Calculations on a-Nb$_{0.71}$Bi$_{0.29}$O$_{2.21}$ with r²SCAN with HSE06's shift (remark: a learned potential made the glass) yield a calculated E$_{Tauc}$ of 3.95 eV and an optical constant n at 633 nm of 2.216.

With r²SCAN with HSE06's shift, we obtain for a-Ti$_{0.74}$Nb$_{0.2}$Pb$_{0.06}$O$_{2.04}$ (remark: a learned potential made the glass) a calculated E$_{Tauc}$ of 3.98 eV and an optical constant n at 633 nm of 2.401.

With r²SCAN with HSE06's shift, we obtain for amorphous Si50Al35Y15 oxynitride with 22% N (remark: a learned potential made the glass) a calculated E$_{Tauc}$ of 5.23 eV and an optical constant n at 633 nm of 1.767.

Calculations on a-Si$_{0.5}$K$_{0.3}$P$_{0.15}$Na$_{0.05}$O$_{1.55}$ with r²SCAN with HSE06's shift (remark: a learned potential made the glass) yield a calculated E$_{Tauc}$ of 6.44 eV and an optical constant n at 633 nm of 1.465.

Calculations on amorphous silicon yttrium aluminum oxynitride (Si$_{0.72}$Y$_{0.23}$Al$_{0.05}$O$_{0.383}$N$_{0.985}$) with r²SCAN with HSE06's shift (remark: a learned potential made the glass) yield a calculated E$_{Tauc}$ of 4.44 eV and an optical constant n at 633 nm of 2.019.

With r²SCAN with HSE06's shift, we obtain for a-Zn$_{0.57}$Si$_{0.23}$W$_{0.2}$O$_{1.63}$ (remark: a learned potential made the glass) a calculated E$_{Tauc}$ of 4.23 eV and an optical constant n at 633 nm of 1.786.

Calculations on a-Si$_{0.73}$B$_{0.27}$O$_{1.87}$ with r²SCAN with HSE06's shift (remark: a learned potential made the glass) yield a calculated E$_{Tauc}$ of 8.10 eV and an optical constant n at 633 nm of 1.458.

Calculations on amorphous Hf78Lu22 oxide with r²SCAN with HSE06's shift (remark: a learned potential made the glass) yield a calculated E$_{Tauc}$ of 5.46 eV and an optical constant n at 633 nm of 2.051.

With r²SCAN with HSE06's shift, we obtain for a-Zn$_{0.56}$Ge$_{0.28}$W$_{0.16}$O$_{1.6}$ (remark: a learned potential made the glass) a calculated E$_{Tauc}$ of 3.94 eV and an optical constant n at 633 nm of 1.918.

Calculations on amorphous Ti71Nb9Te20 oxide with r²SCAN with HSE06's shift (remark: a learned potential made the glass) yield a calculated E$_{Tauc}$ of 3.87 eV and an optical constant n at 633 nm of 2.279.

With r²SCAN with HSE06's shift, we obtain for a-Se$_{0.62}$Te$_{0.25}$Ge$_{0.13}$ (remark: a learned potential made the glass; this method failed a lab check: Tauc gap, between like materials) a calculated E$_{Tauc}$ of 1.15 eV.

Calculations on amorphous Al61Si22Y17 oxide with r²SCAN with HSE06's shift (remark: a learned potential made the glass) yield a calculated E$_{Tauc}$ of 6.09 eV and an optical constant n at 633 nm of 1.682.

With r²SCAN with HSE06's shift, we obtain for a-Te$_{0.51}$Ge$_{0.27}$Se$_{0.22}$ (remark: a learned potential made the glass; this method failed a lab check: Tauc gap, between like materials) a calculated E$_{Tauc}$ of 0.854 eV.

Calculations on amorphous hafnium lutetium oxynitride (Hf$_{0.85}$Lu$_{0.15}$O$_{0.77}$N$_{0.77}$) with r²SCAN with HSE06's shift (remark: a learned potential made the glass) yield a calculated E$_{Tauc}$ of 3.08 eV and an optical constant n at 633 nm of 2.476.

With r²SCAN with HSE06's shift, we obtain for a-SiZrO$_x$ (Si:Zr = 76:24) (remark: a learned potential made the glass) a calculated E$_{Tauc}$ of 5.95 eV and an optical constant n at 633 nm of 1.616.

Calculations on a-Te$_{0.45}$Se$_{0.3}$Si$_{0.2}$Ge$_{0.05}$ with r²SCAN with HSE06's shift (remark: a learned potential made the glass; this method failed a lab check: Tauc gap, between like materials) yield a calculated E$_{Tauc}$ of 0.987 eV.

With r²SCAN with HSE06's shift, we obtain for a-Sb$_{0.35}$Se$_{0.27}$Te$_{0.25}$Ge$_{0.13}$ (remark: a learned potential made the glass; this method failed a lab check: Tauc gap, between like materials) a calculated E$_{Tauc}$ of 0.739 eV.

With r²SCAN with HSE06's shift, we obtain for a-Sb$_{0.45}$Te$_{0.26}$Si$_{0.24}$Se$_{0.05}$ (remark: a learned potential made the glass; this method failed a lab check: Tauc gap, between like materials) a calculated E$_{Tauc}$ of 0.505 eV.

Calculations on a-Zn$_{0.49}$Si$_{0.3}$In$_{0.11}$W$_{0.1}$O$_{1.55}$ with r²SCAN with HSE06's shift (remark: a learned potential made the glass) yield a calculated E$_{Tauc}$ of 4.15 eV and an optical constant n at 633 nm of 1.807.

With r²SCAN with HSE06's shift, we obtain for a-Te$_{0.64}$Se$_{0.26}$P$_{0.1}$ (remark: a learned potential made the glass; this method failed a lab check: Tauc gap, between like materials) a calculated E$_{Tauc}$ of 0.741 eV.

Calculations on a-Al$_{0.37}$Zr$_{0.25}$Si$_{0.24}$B$_{0.14}$O$_{1.75}$ with r²SCAN with HSE06's shift (remark: a learned potential made the glass) yield a calculated E$_{Tauc}$ of 5.57 eV and an optical constant n at 633 nm of 1.718.

Calculations on a-Ta$_{0.55}$Bi$_{0.31}$Al$_{0.14}$O$_{2.05}$ with r²SCAN with HSE06's shift (remark: a learned potential made the glass) yield a calculated E$_{Tauc}$ of 4.31 eV and an optical constant n at 633 nm of 2.122.

With r²SCAN with HSE06's shift, we obtain for a-Se$_{0.4}$Sb$_{0.23}$S$_{0.2}$Ge$_{0.17}$ (remark: a learned potential made the glass; this method failed a lab check: Tauc gap, between like materials) a calculated E$_{Tauc}$ of 1.47 eV.

Calculations on Bi2O3-Ta2O5-ZrO2 glass (31.5 mol% Bi2O3 and 29.8 mol% Ta2O5, balance ZrO2) with r²SCAN with HSE06's shift (remark: a learned potential made the glass) yield a calculated E$_{Tauc}$ of 4.07 eV and an optical constant n at 633 nm of 2.241.